First-principles data

- Be6PbGe5P12 (232) (P1): r²SCAN (remark: may be polar) γ_surf 1.1 J/m2
- CaY4Sb4Te (I4/mmm), H interstitial defect: r²SCAN (remark: in a cell of 20 atoms) interstitial hydrogen binding energy -1.08 eV, volume occupied by a single inserted H atom 1.3 Å³
- BaCo2B2 (I4/mmm), face: (0 0 1): r²SCAN average surface energy γ_avg of the Wulff particle 1.33 J/m2, proportion of the equilibrium particle surface occupied by the dominant facet type 39 %, flatness of the equilibrium crystal shape 1.96, Wulff shape elongation 1, sphericity of the equilibrium crystal shape 0.88, nanoparticle formation energy (size 5 nm) -0.053 eV atom⁻¹
- KLiDy2Mo4O16 (001) (C2/c): band alignment in G0W0 (on r2SCAN's bands) (remark: 4f levels left out) ionisation energy of the most stable surface (G₀W₀) 7.58 eV, G0W0 electron affinity 2.23 eV
- CsGaS2-mC16: HSE06 calculated energy gap 4.3 eV
- Pt5Ga3 (010) (Cmmm): r²SCAN E_vac − E_F 4.5 eV
- La2PtAs2 (P63/mmc): r2SCAN+rVV10 calculated density 8.23 g cm⁻³, energy relative to competing phases 10 meV atom⁻¹, cohesive energy of the solid 5.73 eV atom⁻¹, density of states at the Fermi energy 0.14 per eV per atom
- NaCa6O6(O2) (P4/nmm): r2SCAN+U E_form -2.8 eV atom⁻¹
- HgMn6O13 (P-1): r2SCAN+U calculated density 4.98 g cm⁻³, energy relative to competing phases 40 meV atom⁻¹
- HgZnSe2 (I-42d): G0W0 with spin-orbit coupling calculated energy gap 0.9 eV
- Mn3O2(TeO3)2 (C2): r2SCAN+rVV10 (remark: the magnetic order is undecided) maximum local moment m_max 4.00 Bohr magnetons, magnetic polarization J 0.20 T, energy by which FM order is favored over the best competing order -38 meV per magnetic atom
- hafnium carbodiimide (Hf(CN2)2) (P42/mnm), compare: mixture: LDA volume in the local-density approximation 16.61 Å³/atom, E_form calculated within the LDA -0.640 eV atom⁻¹
- BiBO3 (P21/c): r²SCAN calculated density 6.78 g cm⁻³, energy relative to competing phases 0 meV atom⁻¹, cohesive energy of the solid 5.38 eV atom⁻¹
- LiBa3Cu5Ag (P21/m): r²SCAN net magnetic moment μ 0.0 μB per atom
- SrBe2SiO5 (P31c): r²SCAN net magnetic moment μ 0.0 μB per atom
- CsPt3Ga4 (P4/mmm): r2SCAN+rVV10 calculated density 9.33 g cm⁻³, cohesive energy of the solid 4.37 eV atom⁻¹, density of states at the Fermi energy 0.362 per eV per atom
- CsCl-type strontium oxide (221): r²SCAN γ_surf 0.5 J/m2
- KBi2 (C2/m): r2SCAN+rVV10 average volume per atom 38 Å³/atom
- PdSnF8 (P-1): r2SCAN+rVV10 net magnetic moment μ 0.0 μB per atom
- TbCu4Cd (F-43m): r²SCAN shear modulus G 53 GPa, elastic modulus (E) 138 GPa
- MnCo (Pm-3m): r²SCAN calculated density 8.25 g cm⁻³, energy relative to competing phases 71 meV atom⁻¹, cohesive energy of the solid 4.10 eV atom⁻¹, density of states at the Fermi energy 0.74 per eV per atom
- Ag4AlTe2I3 (I-4m2): r2SCAN+rVV10 E_form -0.3 eV atom⁻¹
- Ta4Ag3Al4C2 (R3m): r²SCAN average volume per atom 15 Å³/atom
- Cu2B2O5 (C2/m): r2SCAN+U+rVV10 calculated minimum direct energy gap 2.25 eV